First-principles data

Calculations on the gas-phase ion-pair formation e⁻ + Ge(NH2)3 → Ge(NH2)2⁺ + NH2⁻ + e⁻ with PBE0-D3(BJ)//ωB97X-D3(BJ) (remark: not checked against measurements) yield a thermochemical threshold E<sub>th</sub>(0 K) of 9.50 eV.

With PBE0-D3(BJ), we obtain for gaseous Ga(vinyl)3 a dipole moment μ of 0.00 D, a highest occupied molecular orbital (HOMO) energy of -7.68 eV, a calculated HOMO/LUMO gap, ΔE<sub>H</sub>-L of 6.05 eV, a ZPVE of 330.1 kJ/mol, a S⦵(298 K) of 404 J/(mol K) and a harmonic ν̃ of the most intense IR band of 596 cm-1.

Calculations on an O atom (of a hydroxyl; neighbours Zn at 2.14 Å (which has 4 O), In at 2.19 Å (5 O), In at 2.23 Å (6 O); H at 1.022 Å; 1.02 Å from the defect) at interstitial H (charge -1; as a hydroxyl; nearest metals Zn at 2.5 Å, In at 2.6 Å, In at 2.7 Å, Zn at 2.8 Å and In at 2.8 Å) in amorphous In-Zn oxide (In:Zn = 1:1) with r2SCAN ΔSCF (remark: a learned potential made the glass; it may ionize in a larger cell; metals trap two of the electrons, and in HSE06 such forms are almost never as stable as charge +1; includes a lasting rearrangement of the glass; without the cell's charged background, about 0.2 eV higher per unit of positive charge) yield a XPS chemical shift ΔE<sub>b</sub> of the O 1s level relative to its mean in the defect-free film of 0.90 eV.

Calculations on dissociative electron capture by Fe(NO) to form Fe + NO⁻ in the gas phase with r2SCAN-D4//ωB97X-D3(BJ) (remark: not checked against measurements; a ground state's spin is unsure) yield a thermochemical threshold E<sub>th</sub>(0 K) of 1.63 eV.

With r2SCAN+rVV10, we obtain for monoclinic HfO<sub>2</sub> (P21/c) alloyed with Ti at 6.25% of the metal sites (clamped to the polar phase's (111) plane at 0% biaxial strain, in its own lowest orientation, one quasi-random Hf30Ti2O64 cell) (remark: the monoclinic phase is strongly distorted) an effective CN of Ti of 5.3, a mean bond length at Ti sites of 1.963 angstrom, an effective CN of Hf of 6.2, a mean bond length at Hf sites of 2.111 angstrom, an effective CN of O of 3.1 and a mean bond length at O sites of 2.103 angstrom.

With r2SCAN with semicore states, we obtain for an O atom (bonded to 2 Ga and 1 Zn at 1.83 to 1.90 Å) in low-density a-InGaZnO<sub>4</sub> model with ρ = 4.75 g·cm⁻³ (defect-free, quenched sample 3) (remark: such values missed their lab check; a learned potential made the glass) a ¹⁷O QCC (C_Q) of 4.50 MHz.

Calculations on the reaction Al(CH3CH(CH2)CH3)3I* → Al(CH3CH(CH2)CH3)2I* + CH3CH(CH2)CH3* on Al-terminated θ-CuAl2(001) with rev-vdW-DF2 (remark: this method missed its lab check; only an estimate, as no saddle converged) yield a forward activation barrier from the adsorbed reactant of 0.35 eV.

With HSE06, we obtain for oxygen-site carbon (CO) in alpha-Al<sub>2</sub>O<sub>3</sub> (space group R-3c) (charge -1, spin 1/2, about C2 symmetry, nucleus: O with 4 Al at 1.85 to 1.96 Å, 2.73 Å from the atom with the most spin, mean of 2 alike) an a<sub>iso</sub>(¹⁷O) of -30.8 MHz, an axial component of the ¹⁷O hyperfine tensor, (A∥ − A<sub>iso</sub>)/2 of -5.58 MHz, a quadrupolar coupling constant χ of oxygen-17 of 2.32 MHz, a η of 0.45, a local spin population from Voronoi analysis of 0.040 electrons and an atomic s spin population ρ<sub>s</sub> (PAW sphere) of 0.004 electrons.

Calculations on the reaction HfCp2Me2 → C12H15Hf* + H* (by C-H scission; HfCp2Me2 = bis(cyclopentadienyl)dimethylhafnium) on pristine Cu(111) (0.88 nm² cell, gas at 10 Pa) with transition-state theory on r2SCAN+rVV10 (remark: this method missed its lab check on sticking probabilities; with estimated vibrations) yield an Arrhenius activation energy referenced to the adsorbed state at 250 °C of 1.13 eV, a log10(ν / s⁻¹) of the reaction out of the adsorbed state at 250 °C of 11.5, a log10 of the rate constant from the adsorbed state in s⁻¹ at 250 °C of 0.7, a log10(k<sub>rev</sub>/s⁻¹) at 250 °C of 2.0 and a log10 of the fraction of impinging molecules that react at 250 °C of -8.4.

Calculations on layer-ordered wurtzite AlN with Sc on 16.7% of cation sites, all in every second (0001) cation layer (stress-free, Al40Sc8N48 cell) with r2SCAN+rVV10 yield an effective CN of Al of 4.0, a mean bond length at Al sites of 1.900 angstrom, an effective CN of Sc of 4.0, a mean bond length at Sc sites of 2.050 angstrom, an effective CN of N of 3.9 and a mean bond length at N sites of 1.916 angstrom.

With r2SCAN-D4//ωB97X-D3(BJ), we obtain for the gas-phase dissociative electron attachment e⁻ + GeH2(CF3) → GeH(CF3)⁻ + H (remark: not checked against measurements) a thermochemical threshold E<sub>th</sub>(0 K) of 0.57 eV.

With transition-state theory on rev-vdW-DF2//r2SCAN+rVV10, we obtain for the etch step (*Si)2(*SiBr)SiBr + Br2(g) → (*Si)2SiBr2 + *SiBr2 (Br2 breaking the Si-Si dimer bond) on Si(100) 2×1 with both atoms of every dimer bearing one Br (1.18 nm² cell) (remark: r2SCAN+rVV10 missed its lab check on barriers; a lower path may exist) a log10 of the reaction rate per free site (s⁻¹) from the gas at 1 Torr and 25 °C of -10.3, a log10 of the reaction rate per free site (s⁻¹) from the gas at 1 Torr and 250 °C of -5.0, a log10 of the reaction rate per free site (s⁻¹) from the gas at 1 Torr and 600 °C of -2.1, a log10 of the kinetic constant in s⁻¹ for the adsorbed molecule passing over the barrier at 25 °C of -3.2 and a log10 of the kinetic constant in s⁻¹ for the adsorbed molecule passing over the barrier at 250 °C of 3.3.

Calculations on a freestanding anatase (I41/amd) TiO<sub>2</sub> (100) slab with 8 cation layers (bare) with one-shot HSE06 on r2SCAN+rVV10 orbitals and geometries (remark: not checked against measurements; these methods wrongly put other TiO2 phases below rutile) yield a relative energy with respect to the bulk rutile phase (P42/mnm) of 102.6 meV per cation and a bulk energy difference ΔE (parent crystal minus P42/mnm rutile) of -90.5 meV per cation.

Calculations on the gas-phase dissociation Hf(OtBu)3 → Hf(OtBu)2 + OtBu with B2GP-PLYP-D3(BJ)//ωB97X-D3(BJ) (remark: not checked against measurements) yield an energy required to break the bond at T = 0 K of 5.05 eV.

With r2SCAN + spin-orbit coupling, we obtain for ScPdZn (space group Cmcm) (r2SCAN structure, axes a < c < b) a ballistic conductance per unit area across the (111) plane of 0.611 ×10¹⁵ S/m².

Calculations on a substitutional gallium dopant (GaC) in cubic diamond (C) (in its lowest form at each charge) with r2SCAN yield a minimum principal component of the elastic dipole tensor, charge state +1, Fermi level at the valence band maximum (positive for expansion) of 27.8 eV, an intermediate principal value of the force dipole tensor (elastic dipole, positive for dilation of the crystal) in the +1 charge state, E<sub>F</sub> at the valence band top of 27.8 eV and a maximum eigenvalue of the elastic dipole tensor P<sub>ij</sub> for q = +1 and E<sub>F</sub> = E<sub>VBM</sub> (positive = expansive) of 36.5 eV.